Computed values

formula; system; theory; remark; EFS relative to neutral DB + H2O(g) [eV]
SiO2 on biaxially strained Si0.5Ge0.5(001) (in-plane lattice constant of Si); Si dangling bond (backed by two Si and one Ge, a model of the Pb1 centre) near the interface, 1.0 Å into the Si0.5Ge0.5 from interface 1, total charge 0, reaction: Si• + H2O → Si-OH + H; LC-ωPBE; "one path at one site in one model; the bonds that change differ from those named; the released atom ends up bonded, not free; an end point may not be fully relaxed; the products have a lower arrangement; the end differs between HSE06 and r2SCAN; not checked against measurements"; 0.38